First-principles data

Within r²SCAN, HfPdAl2 [Cmcm] is found to have a bandgap calculated with spin–orbit coupling (SOC) of 0.00 eV.
Within r²SCAN, Tl3CaCu2F9 [P-3m1] is found to have a calculated band-gap energy of 0.00 eV.
RhSeBr [C2/m, No. 12] was studied in r²SCAN+rVV10, where its V_zz at the Rh nucleus equals -2.40 ×10²¹ V/m², its EFG asymmetry parameter η at the Rh site equals 0.85, its V_zz at the Se nucleus equals -10.1 ×10²¹ V/m², its EFG asymmetry parameter η at the Se site equals 0.68, its V_zz at the Br nucleus equals 10.5 ×10²¹ V/m² and its EFG asymmetry parameter η at the Br site equals 0.48.
Sr₇H₁₂Cl₂ [P6̄, No. 174] was studied in r²SCAN, where its bulk modulus divided by modulus of rigidity equals 1.40, its longitudinal elastic wave velocity (v_l) equals 4.82 km s⁻¹, its sound velocity v_T (shear mode) equals 2.91 km s⁻¹, its mean acoustic wave velocity equals 3.22 km s⁻¹, its T_Debye equals 380 K and its minimum lattice thermal conductivity equals 0.93 W m-1 K-1.
RaPdO₂ [Cmcm, No. 63] was studied in r²SCAN, where its conduction-band effective mass equals 1.20 mₑ.
4H-cadmium bromide was studied in r²SCAN+rVV10, where its electron effective mass in the ab plane equals 0.28 mₑ and its electron m* (∥ c) equals 0.31 mₑ.
Within r²SCAN, MgPt₉Zn₂ [P4/mmm, No. 123] is found to have a Pt 5d orbital occupancy per atom of 9.0, a band center ε_5d − E_F of occupied Pt states of -3.34 eV, a Zn 3d orbital occupancy per atom of 10 and a band center ε_3d − E_F of occupied Zn states of -7.14 eV.
Within r²SCAN, W₂Ni₃Si [P6₃/mmc, No. 194] is found to have a bulk modulus B_0 of 288 GPa.
Within r²SCAN, LaPd₉Zn₃ [C2/m, No. 12] is found to have a ΔE_f of -0.54 eV per atom.
Within r²SCAN, YAg₃Zn₂ [P6₃/mmc, No. 194] is found to have a mean Bader charge on yttrium atoms of 1.71 e, a mean Bader charge on silver atoms of -0.47 e and a mean Bader charge on zinc atoms of -0.15 e.
C₂₀H₄₀N₄P₂ [P1̄, No. 2] was studied in r²SCAN+rVV10, where its V_zz at the P nucleus equals -12.8 ×10²¹ V/m² and its EFG asymmetry parameter η at the P site equals 0.87.
RhBi₄ [P4/nbm, No. 125] was studied in r²SCAN+rVV10, where its real part of the dielectric constant at a wavelength of 633 nm equals 2.3 and its imaginary permittivity ε″ at 633 nm equals 26.
Within r²SCAN, CaPd₂Sb₂ [I4/mmm, No. 139] is found to have a cell volume per atom of 22.9 A^3/atom.
Ag₂SnGeBr₆ [R3, No. 146] was studied in r²SCAN+rVV10, where its Ag 4d orbital occupancy per atom equals 9.9, its barycentre of the filled part of the Ag 4d band referenced to the valence band edge E_v equals -2.42 eV, its Sn 5s orbital occupancy per atom equals 1.9, its barycentre of the filled part of the Sn 5s band referenced to the valence band edge E_v equals -5.26 eV, its Sn 5p orbital occupancy per atom equals 1.5 and its Ge 4s orbital occupancy per atom equals 1.9.
Within r²SCAN, ScZr₅Ni₆ [Immm, No. 71] is found to have a V_zz at the Sc nucleus of -1.70 ×10²¹ V/m², an EFG asymmetry parameter η at the Sc site of 0.50, a magnitude of e²qQ/h at the Sc site of 9.07 MHz and a frequency of the uppermost Sc NQR line of 1.89 MHz.
WCo3 [I4/mmm] was studied in r²SCAN, where its W magnetic moment equals -0.18 μB.
Ca2LaGa3 [Cmmm] was studied in r²SCAN, where its density of states at the Fermi level equals 0.42 per eV per atom.
Within r²SCAN+rVV10 shifted to the HSE06 gap, YHI₂ [R3m, No. 160] is found to have a long-wavelength refractive index of 2.31, an optical permittivity ε_opt of 5.35, an index of refraction at 589 nm of 2.43, a Δn (long-wavelength limit) of 0.022, a Δn(589 nm) of 0.037 and an Abbe number of 16.
Within r²SCAN+rVV10, FrCmSe4 [P4/nbm] is found to have a basal-plane hole effective mass of 0.40 mₑ.
Sr₉Sn₃N₂ [P3̄m1, No. 164] was studied in r²SCAN, where its ΔE_f equals -0.79 eV per atom.
Within r²SCAN, SrPdAuGa₂ [P4/nmm, No. 129] is found to have an unscreened free-carrier plasma energy ħω_p of 5.22 eV, a lowest of the three principal unscreened plasma energies of 4.39 eV, a lowest plasmon excitation energy of 11.69 eV, a −ε_1/ε_2 at 633 nm of 0.98, a solar-weighted absorptance of an optically thick sample of 27 % and a T_vis of a 10 nm film of 32 %.
NiTa₂Te₂O₁₀ [P1̄, No. 2] was studied in r²SCAN+U, where its elastic stiffness constant C24 equals -16.0 GPa, its elastic stiffness constant C25 equals -11.3 GPa, its elastic stiffness constant C26 equals -19.4 GPa, its elastic stiffness constant C34 equals 1.2 GPa, its elastic stiffness constant C35 equals 40.8 GPa and its elastic stiffness constant C36 equals 1.9 GPa.
Ca₄GeN₄ [P2₁/c, No. 14] was studied in HSE06, where its calculated minimum direct band gap equals 2.46 eV and its bandgap calculated with spin–orbit coupling (SOC) equals 2.46 eV.
Ba2PtIn3 [Cm] was studied in r²SCAN, where its spectral width of the hyperbolic regime equals 0.00 eV and its mean imaginary part of the interband dielectric function from 800 to 2500 nm equals 39.